β-NaFeO2-type LiInS₂, gap: HSE06 / the Bethe-Salpeter equation (on r2SCAN's bands, from HSE06's gap) / first optically allowed excitonic transition energy (using the HSE06 bandgap) 3.15 eV
Mg₃Zn₁₂GeF₃₂ [C2], gap: HSE06 / the Bethe-Salpeter equation (on r2SCAN's bands, from HSE06's gap) / first optically allowed excitonic transition energy (using the HSE06 bandgap) 4.10 eV
RbLi2Sc3O6 [P-3m1], gap: HSE06 / the Bethe-Salpeter equation (on r2SCAN's bands, from HSE06's gap) / first optically allowed excitonic transition energy (using the HSE06 bandgap) 4.99 eV
Rb₃₁Ga(BF₄)₂Br₂₄Cl₆ [R3m], gap: HSE06 / the Bethe-Salpeter equation (on r2SCAN's bands, from HSE06's gap) / first optically allowed excitonic transition energy (using the HSE06 bandgap) 3.40 eV